Crystal, Symmetry, Case, Theory, Remark, Formation energy per atom [eV atom⁻¹]
GaO₃Sc, No. 161, -, DFT-LDA, -, -3.03
TiPdGe, P-62m, -, DFT-LDA, doubtful: it includes the strain energy of another functional's geometry, -0.76
Bi₃SbSe₆, -, nanosheet, DFT (PBEsol), -, -0.33
Al₂Ga₃InSb₆, No. 156, -, PET-OMat-S (machine-learned potential), -, -0.12
Mo₂Si₆Ti, No. 21, -, DFT-LDA, doubtful: it includes the strain energy of another functional's geometry, -0.54
Ge₄SSeTe₂, No. 6, "nanosheet, 1-layer", rev-vdW-DF2, -, -0.10
ordered In₀.₅Ga₀.₅S, No. 160, -, r2SCAN+rVV10, doubtful: it includes the strain energy of another functional's geometry, -0.74
ordered W₀.₅Mo₀.₅Se₂, No. 9, -, PBE+D3(BJ), -, -0.62
Si2GeP4, P21/m, -, PET-OMAD-S (machine-learned potential), -, 0.12
Ge₄Pd₃Pt, No. 36, -, PET-OMat-S (machine-learned potential), -, -0.46
Ge₂HfSi₂Ti, No. 22, -, DFT (PBEsol), -, -0.55
STaTe, No. 216, -, PET-OMAD-S (machine-learned potential), -, -0.70